| formula | space group | case | functional | result |
|---|---|---|---|---|
| Sn4HgPbS2Te4 | Cm, monoclinic | - | PET-OMat-S (machine-learned potential) | lowest Γ-point phonon frequency excluding acoustic modes (imaginary reported as negative) 25.74 cm⁻¹ |
| B2NP | P3m1, trigonal | - | r2SCAN | lowest Γ-point phonon frequency excluding acoustic modes (imaginary reported as negative) 286.5 cm⁻¹; direction-averaged lattice contribution to the thermal conductivity at 300 K 38.17 W/mK; κ_L perpendicular to c at 300 K 33.26 W/mK; c-axis phonon thermal conductivity κ_ph at T = 300 K 47.99 W/mK; average lattice thermal conductivity of the isotopically pure crystal at 300 K 39.46 W/mK |
| Pd2InTi | P4/mmm | - | HISS | lowest Γ-point phonon frequency excluding acoustic modes (imaginary reported as negative) 98.23 cm⁻¹ |
| SrMgBeN2 | I4mm, tetragonal | - | r2SCAN | lowest Γ-point phonon frequency excluding acoustic modes (imaginary reported as negative) -216.1 cm⁻¹ |
| MoN | P63/mmc, hexagonal | -1.2% biaxial strain in the (11-20) plane | SevenNet-0 (machine-learned potential) | lowest Γ-point phonon frequency excluding acoustic modes (imaginary reported as negative) 85.96 cm⁻¹ |
| CoGeSi | F-43m, cubic | - | PBEsol | lowest Γ-point phonon frequency excluding acoustic modes (imaginary reported as negative) 240.0 cm⁻¹; λ_ep 0.605; 300 K electron mean free path 5.860 nm |
| alpha-Pt2Si | - | -1% uniaxial strain along [001] | HSE06 | lowest Γ-point phonon frequency excluding acoustic modes (imaginary reported as negative) 146.7 cm⁻¹ |
| Hf2SnPtSe8 | P2/m, monoclinic | +2.4% uniaxial strain along [100] | r²SCAN+D3(BJ) | lowest Γ-point phonon frequency excluding acoustic modes (imaginary reported as negative) -49.01 cm⁻¹ |
| HfZrZnIn | I4/mmm, tetragonal | at 15 GPa | r2SCAN | lowest Γ-point phonon frequency excluding acoustic modes (imaginary reported as negative) 76.16 cm⁻¹ |
| Pd4AuSn | C2/m | +0.75% uniaxial strain along [001] | SevenNet-0 (machine-learned potential) | lowest Γ-point phonon frequency excluding acoustic modes (imaginary reported as negative) 65.47 cm⁻¹ |
| Rb3K3TeS2Se3 | R3, rhombohedral | -0.75% uniaxial strain along [1-100] | PBEsol | lowest Γ-point phonon frequency excluding acoustic modes (imaginary reported as negative) 30.01 cm⁻¹ |
| MgCd2PClI2 | Pm, monoclinic | on the lattice of MgCd2AsClI2 | PBEsol | lowest Γ-point phonon frequency excluding acoustic modes (imaginary reported as negative) 27.50 cm⁻¹; mean clamped-ion dielectric constant 4.914; polarization-averaged long-wavelength refractive index 2.217 |